Simulation summary

With r2SCAN molecular dynamics, we obtain for one impact of a neutral 25 eV Ar atom on α-cristobalite SiO2(101) with 4.9 single silanols per nm², after adding 2.5 HF per nm² (incident along the normal, on a line that passes 1.30 Å from O 1.1 Å below the top and 0.26 Å from Si 2.1 Å below the top, slab at 0 K, depths below the host's highest atom, negative above it) (remark: one trajectory, not a mean) a potential energy gain after 38.7 fs of 9.46 eV, a potential energy gain after 44.7 fs of 13.12 eV, a potential energy gain after 80.7 fs of 13.43 eV, a potential energy gain after 101.7 fs of 9.81 eV, a potential energy gain after 121.2 fs of 8.98 eV and a potential energy gain after 160.2 fs of 9.31 eV.
Calculations on gaseous SnCl(OH)2 (name: chlorodihydroxotin) with binary-encounter-Bethe (BEB) theory on G0W0 levels//ωB97X-D3(BJ) (remark: not checked against measurements) yield an electron energy at the ionization cross section maximum of 76 eV.
With optB86b-vdW on r2SCAN geometries, we obtain for Mn impurity in titanium monosilicide (TiSi) [Pnma] (rich limits set by the pure elements or spontaneous vacancies, ignoring other compounds) (remark: the same calculation in r2SCAN missed its lab check) an equilibrium Ea for Ti-vacancy-assisted diffusion from the ground-state site, Ti-rich of 7.54 eV and a Q (V_Ti mechanism, equilibrium, Si-rich, from the most stable site) of 4.56 eV.
With PBEsol, we obtain for a La_Ga center in corundum-type gallium sesquioxide (neutral, La relaxed off the site) a d(La–O) for the 3 closest O neighboring La or its starting site of 2.19 Å, a longitudinal force constant between La and each of the 3 nearest O atoms neighboring it or its starting site of 11.0 eV/Å², a distance r(La–O) to the 4th–6th closest O (counting the neighbours of La and those of its starting position) of 2.52 Å and a k_stretch(La–O) for the 4th–6th closest O to La among those adjacent to it or to its initial site of 2.0 eV/Å².
With harmonic transition-state theory on RPBE//rev-vdW-DF2, we obtain for the reaction Hf(CH3O)(MeCp)2(CH3)* → Hf(CH3O)(MeCp)(CH3)* + (MeCp)* on Hf/N-terminated HfN(100) (remark: only an estimate, as no saddle converged) a common logarithm of the rate constant of the back reaction in s⁻¹ per site, at 300 °C and unit coverages of 1.2 and a log10 of the fraction of gas-phase collisions with the surface that lead to reaction at 300 °C of -11.3.
Calculations on a Si_i center in ordered GeSe0.75S0.25 [P-1] (an ordered alloy, with the pure elements as reservoirs) with rev-vdW-DF2 with HSE06 band edges (remark: a lower state may be missing; not checked against measurements) yield an energy of defect formation with the Fermi level at the gap centre of 1.76 eV and a most stable charge state with the Fermi level at midgap of -2 e.
With rev-vdW-DF2, we obtain for the reaction HCHO* → HCO* + H* on Mo(110) precovered with 2.3 (EtCp) per nm² (1.75 nm² cell) (remark: this method missed its lab check on clean surfaces' barriers; any barrier to entering the layer is left out) a TS energy vs. gas-phase reactant of -1.67 eV.
With HSE06, we obtain for a Ru_In center in bixbyite diindium trioxide (charge +1, spin 1, on the In site with 6 O at a mean 2.18 Å, about Ci symmetry, nucleus: O with 1 Ru at 2.05 Å and 3 In at 2.19 to 2.25 Å, 2.05 Å from the atom with the most spin, mean of 2 alike) an isotropic ¹⁷O hyperfine constant A_iso of -0.11 MHz, a ¹⁷O dipolar hyperfine coupling T (A∥ = a_iso + 2T) of -2.72 MHz, a nuclear quadrupole coupling constant of ¹⁷O of -3.39 MHz, a η_EFG of 0.25, a Voronoi atomic spin population ρ of 0.019 electrons and a net p-electron spin within the atom's projector augmented-wave sphere of 0.005 electrons.
Calculations on cobalt monoaluminide (CoAl) [Pm-3m] (in uniaxial strain normal to (110), lateral lattice held) with PBEsol (remark: past the first instability in r2SCAN) yield a true tensile stress σ at ε = 33% of 35.6 GPa.
With transition-state theory on rev-vdW-DF2//r2SCAN+rVV10, we obtain for the reaction OMe* → O* + CH3* (ligand's decomposition on a metal; following MeOH → OMe* + H) on bare Pt(111) (1.07 nm² cell) (remark: not checked against measurements; its electronic state is in doubt) a log10 of the rate constant in s⁻¹ at 100 °C of -4.5, a log10 of the rate constant in s⁻¹ at 200 °C of -0.7, a log10 of the rate constant in s⁻¹ at 300 °C of 1.7 and a log10 of the rate constant in s⁻¹ at 400 °C of 3.4.
With r2SCAN, we obtain for an O atom (bonded to 2 Ga and 1 Zn; to 2 Ga and 2 Zn without the defect; 2.76 Å from the defect) at an O vacancy holding two H (charge +2; as one H on metal and a hydroxyl; the missing O was bonded to 2 Ga and 1 Zn; nearest metals Ga at 1.5 Å, Zn at 2.4 Å, Ga at 2.5 Å, Zn at 3.1 Å and Zn at 3.3 Å) in a-Ga-Zn-O (cation ratio Ga:Zn = 1:1) (remark: not checked against measurements; a learned potential made the glass; without the cell's charged background, about 0.2 eV higher per unit of positive charge; with the core hole its sign may differ) an initial-state O 1s binding energy relative to the average for oxygen in the defect-free film of 0.23 eV and a defect-induced initial-state shift in the O 1s binding energy of the same atom of -0.25 eV.
Calculations on gaseous SbO(OH)2 (name: dihydroxooxoantimony) with binary-encounter-Bethe (BEB) theory on Hartree-Fock orbitals with an ωB97M-V threshold (remark: not checked against measurements) yield a σ_ion (total, electron impact, 12 eV) of 0.138 Å².
Calculations on a Be_Si center in hafnium(IV) silicate (HfSiO4) [I41/amd] (with the pure elements as reservoirs) with r2SCAN with HSE06 band edges (remark: not checked against measurements) yield an energy of defect formation with the Fermi level at the gap centre of 2.14 eV and a most stable charge state with the Fermi level at midgap of -2 e.
With rev-vdW-DF2, we obtain for an ordered monolayer of the carboxylic acid C13H26O2 (R-COOH → RCOO* + ½ H2, R = dodecyl) on bare Cu(110) (5.58 molecules per nm², 1 per cell) (remark: this kind of calculation missed its lab check) a monolayer thickness d between the uppermost atoms of the uncoated substrate and of the molecules, neglecting H of 16.6 Å.
Calculations on a C atom (bonded to H and 2 C, and to Ru of the surface; one of 5 alike) of intact adsorbed NiCp2 on clean (110) surface of RuAl (coverage 1.00 per nm²) with r2SCAN ΔSCF on r2SCAN+rVV10 geometries (remark: not checked against measurements; partly dissociated, with a bond stretched by over 18%) yield a C 1s BE shift from C with 4 bonded H neighbors in CH4 vapor (WF of the adsorbate-free surface added) of -2.13 eV, an initial-state C 1s binding energy shift (vs. C bound to 4 H in gaseous CH4, work function of the adsorbate-free surface added) of 2.00 eV and a final-state (FS) term of the C 1s CLS (ref. C bound to 4 H in CH4 gas, adsorbate-free surface WF added) of -4.13 eV.
With RPBE on rescaled rev-vdW-DF2 geometries, we obtain for Nb substituting for one Rh atom at a depth of 2.2 Å in Rh(111) (remark: the same calculation in rev-vdW-DF2 missed its lab check on pure metals) a substitution energy of Nb for Rh relative to bulk Nb and bulk Rh of -2.40 eV and a solute segregation energy (zero at the corresponding site 4.3 Å deep, negative where this site is more stable) of -0.55 eV.
Calculations on the reaction Si-O + H2 → Si-H + H-O of one molecule with one Si-O bond in MgSiO3 in the amorphous state (at one 1.73 Å bond picked as typical, with the attacked Si bonded to 4 O, and the leaving O to 2 Si and 1 Mg at angles of 94° and 158° to the bond) with PBE0-D3(BJ) on r2SCAN+rVV10 geometries (remark: a learned potential made the glass) yield a calculated Eg (Γ point, unreacted cell without the molecule) of 6.20 eV, a calculated Eg(Γ) of the cell in the reactant complex of 6.28 eV and a calculated Γ-point band gap of the product supercell of 6.34 eV.
Calculations on gaseous GaBr2I (name: dibromoiodogallium) with binary-encounter-Bethe (BEB) theory on G0W0 levels//ωB97X-D3(BJ) (remark: this method missed its lab check) yield a maximum of the total ionization cross section σ_ion(E) for electron collisions of 16.3 Å².
With r2SCAN+rVV10, we obtain for HfO2:Lu (Pca2₁, 6.25% cation-site substitution, 1.56% of O sites vacant for charge balance) ((111) film at 0% biaxial strain, one quasi-random Hf30Lu2O63 cell, single domain, axis 1 the long one and 3 along the polarization as counted from fluorite) a clamped-ion contribution to the piezoelectric constant e33 of 0.58 C m⁻², an internal-strain term of e33 of -1.80 C m⁻² and an unrelaxed-ion elastic constant C33 of 445 GPa.
Calculations on the N_O–In_Hf pair in monoclinic hafnium(IV) oxide (charge -1, spin 1/2, on the O site with 3 Hf at a mean 2.08 Å, about C1 symmetry, nucleus: O with 3 Hf at 2.04 to 2.14 Å, 2.81 Å from the atom with the most spin) with DD-PBE0 on HSE06 geometries (remark: this charge is never the stable one) yield an isotropic ¹⁷O hyperfine constant A_iso of -8.45 MHz, a ¹⁷O dipolar hyperfine coupling T (A∥ = a_iso + 2T) of -5.19 MHz, a nuclear quadrupole coupling constant of ¹⁷O of -0.66 MHz and a Voronoi atomic spin population ρ of 0.031 electrons.
With r2SCAN+rVV10 on rev-vdW-DF2 geometries, we obtain for an ordered monolayer of the phosphonic acid C6H7O3P (R-PO(OH)2 → RPO3H* + ½ H2, R = phenyl) on bare (100) surface of ZrN (4.77 molecules per nm², 2 per cell) (remark: this kind of calculation missed its lab check; such changes were mostly too negative) a Φ_coated − Φ_uncoated of 0.09 eV.
Calculations on a free-standing 0.78 nm thick (10-10) film of TaSi2 [P6222] (11 atomic layers, both faces Si-terminated and cut 0.66 Å above the next Si layer, 300 K, current along [0001]) with RPBE on rescaled r2SCAN geometries (remark: not checked against measurements) yield a ballistic conductance per unit width for a Fermi level shift of -0.2 eV of 5.44 G₀/nm, a ballistic conductance per unit width for a Fermi level shift of -0.1 eV of 4.18 G₀/nm, a ballistic conductance per unit width for a Fermi level shift of +0.1 eV of 3.56 G₀/nm and a ballistic conductance per unit width for a Fermi level shift of +0.2 eV of 3.21 G₀/nm.
Calculations on a Ga atom (bonded to 5 O; 3.88 Å from the defect) at an O vacancy (charge +2; the missing O was bonded to 3 Ga; nearest metals Ga at 1.8 Å, Ga at 2.0 Å, Ga at 2.4 Å, Ga at 3.2 Å and Ga at 3.2 Å) in a-Ga-Zn-O (cation ratio Ga:Zn = 5:1) with r2SCAN (remark: such values missed their lab check; a learned potential made the glass) yield a nuclear quadrupole coupling constant C_Q of ⁷¹Ga of -10.6 MHz and a quadrupolar asymmetry of 0.71.
With r2SCAN, we obtain for the recoil ejection of MgF4 from the surface of MgO(100) after 5.7 per nm² O-to-2 F replacements on the bare surface (kick along the outward normal to the group MgF4 as a whole with ligands that it shared with its neighbours, which has 1 Mg-O and 8 F-Mg bonds to the surface and whose Mg lies 0.16 Å below the highest atom, 1.41 nm² cell at 0 K) (remark: not checked against measurements) an unrelaxed binding energy of MgF4 (cost of removal as a neutral unit, all atoms fixed) of 17.68 eV.